DFT results

When InRbAs2O7 (P-1, #2) is calculated with r2SCAN meta-GGA, the hole effective mass along a direction 19° from [011] is 17 m_e. We ran r2SCAN meta-GGA on IrAlPbO6 (P-31c, #163) and found that its Drude plasma energy ħΩ_p is 0.48 eV, its rms electron group velocity at E_F is 1.25 ×10⁵ m/s, its ρλ is 293 ×10⁻¹⁶ Ω m², its lowest Drude plasma frequency is 0.28 eV, its largest principal value of ω_p is 0.56 eV and its resistivity scaling figure of merit ρλ for the best axis is 225 ×10⁻¹⁶ Ω m². We ran r2SCAN meta-GGA on Sn3PdBa2 (Fmmm, #69) and found that its Fermi-level density of states is 0.54 per eV per atom. We ran r2SCAN+rVV10 on PuThCs2S4 (P2/m, #10) and found that its formation energy per atom is -1.97 eV/atom. We ran r2SCAN meta-GGA on La6CN2F3 (C2/m) and found that its mean atomic volume is 18.7 A^3/atom. We ran r2SCAN meta-GGA on InRhLi2 (F-43m, #216) and found that its mean Bader charge on lithium atoms is 0.85 e, its mean Bader charge on rhodium atoms is -1.45 e and its mean Bader charge on indium atoms is -0.24 e. When ZrAgCsS3 (P21/m, #11) is calculated with r2SCAN+rVV10, the splitting of the top two valence bands is 0.35 eV. We ran r2SCAN meta-GGA on BaMgAu2Al (I-4m2) and found that its partial DOS of Ba 5d states at E_F per eV and Ba atom is 0.59, its partial DOS of Au 5d states at E_F per eV and Au atom is 0.080 and its partial DOS of Al 3p states at E_F per eV and Al atom is 0.87.